DFT results

CsCl-type thorium monoselenide
functional: r2SCAN+rVV10
ΔEf: -1.59 eV per atom

SbO2H [P2_1]
functional: r2SCAN+D4
ΔEf: -1.28 eV per atom

zircon-type yttrium orthoarsenate
functional: hybrid DFT (HSE06)
ΔEf: -2.50 eV per atom

Sr3SbAs [R-3]
functional: DFT (r2SCAN)
ΔEf: -1.25 eV per atom

IrRh4Sc2P2 [P4/mmm]
functional: DFT-PBEsol
ΔEf: -0.98 eV per atom

dysprosium orthogallate (DyGaO3) [P6_3cm]
functional: DFT (r2SCAN)
ΔEf: -3.02 eV per atom

Ti2LiO4 [Imm2]
functional: DFT-PBEsol
ΔEf: -2.90 eV per atom

Li4(O2)F3 [P-6m2]
functional: DFT (r2SCAN)
ΔEf: -2.43 eV per atom

Pd12La4Sb [Im-3m], no spin
functional: DFT (r2SCAN)
ΔEf: -0.86 eV per atom

Hg3K2Rb [Cmcm]
functional: r2SCAN+rVV10
ΔEf: -0.22 eV per atom

TbRu2P2 [I4/mmm]
functional: DFT (r2SCAN)
ΔEf: -1.14 eV per atom

NbS2Br2 [P-1]
functional: r2SCAN+rVV10
ΔEf: -1.01 eV per atom

BaPbI [P4/nmm]
functional: r2SCAN+rVV10
ΔEf: -1.27 eV per atom

TlBiTe2 [R-3m]
functional: vdW-DF-cx
ΔEf: -0.28 eV per atom

SnMgCs2H6 [Fm-3m]
functional: hybrid DFT (HSE06)
ΔEf: 0.00 eV per atom

TiSb2O6 [R3]
functional: r2SCAN+rVV10
ΔEf: -1.98 eV per atom